Simulation summary

Ga4InPt3Ca2 (C222), zinc replacing gallium (site 1 of 3), substituted fraction x = 1/12 | r²SCAN | substitutional energy: 0.36 eV
chalcopyrite CuGaTe2 (I-42d), Zn substituting for Cu, under +2% of biaxial strain in the (001) plane, 1 in 8 | SevenNet-l3i5 (machine-learned potential) | substitutional energy: -0.47 eV
Y3CuAl3Si2 (P31m), Ga substituting for Al, 1 in 9 | r²SCAN | substitutional energy: 0.04 eV
MgBa2As2 (Cmc21), strontium replacing barium (7-fold site), substituted fraction x = 1/12 | r²SCAN | substitutional energy: -0.07 eV